{"compound": "[FeCl₂(OH)(H₂O)]− in water", "system": "distorted tetrahedral, quintet", "method": "ωB97M-V/SMD//B3LYP-D4 with no outer waters", "smallest Fe–Cl Wiberg bond index (WBI)": 0.31, "Fe–Cl Wiberg bond index (highest value)": 0.33, "Wiberg bond index (WBI) between Fe and the hydroxo ligand": 0.40, "Wiberg bond index between iron and the aqua ligand": 0.15}